When a Ga atom (bonded to 4 O at 1.80 to 1.85 Å) (the lower in coupling of 2 such) in a-InGaZnO4 (pristine, quenched model 5) is calculated with HSE06 on r2SCAN geometries (remark: such values missed their lab check; a learned potential made the glass), the ⁷¹Ga quadrupolar coupling constant C_Q is 12.0 MHz.